Computed values

Measurements on Ag (Fm-3m) find a mean surface energy of 1.14 J/m² (crystal-vapor). Within SCC-DFTB (tight binding), a (101̄0)-oriented hcp Ag surface (d_slab = 7.4 Å) is found to have a specific surface energy of 1.11 J m⁻².